Calculated properties

formula, symmetry, system, theory, remark, result
Ni2Al3, P-3m1, "interstitial C, under 1 bar each of CH4 and H2, if no compound forms", r²SCAN, not checked against measurements, log₁₀ solubility of C (C/host atomic ratio) at 800 °C -12.1
Ag (metallic silver), "Fm-3m, no. 225", "C_i, P_CH4 = P_H2 = 1 bar, solid solution only, compounds not considered", PBEsol on rescaled r²SCAN geometries, the same calculation in r2SCAN missed its lab check on heats of solution, log₁₀ solubility of C (C/host atomic ratio) at 100 °C -57.8; log₁₀ solubility of C (C/host atomic ratio) at 400 °C -29.6; log₁₀ solubility of C (C/host atomic ratio) at 800 °C -16.2
WN, Pm-3m, "interstitial C, under 1 bar each of CH4 and H2, if no compound forms", r²SCAN+rVV10 on rescaled r²SCAN geometries, not checked against measurements, log₁₀ solubility of C (C/host atomic ratio) at 100 °C -8.9; log₁₀ solubility of C (C/host atomic ratio) at 400 °C -3.0
IrO2, P42/mnm, "interstitial C, C takes a site of O and pushes that atom out, under 1 bar each of CH4 and H2, if no compound forms", r²SCAN+rVV10 on rescaled r²SCAN geometries, not checked against measurements, log₁₀ solubility of C (C/host atomic ratio) at 100 °C -59.6; log₁₀ solubility of C (C/host atomic ratio) at 400 °C -30.6; log₁₀ solubility of C (C/host atomic ratio) at 800 °C -16.9